zinc-blende AlP (space group F-43m), Ru on Al's site, charge +1 by DFT-r2SCAN → diagonal element of the isotropic on-site force-constant matrix of Ru 18.0 eV/Å²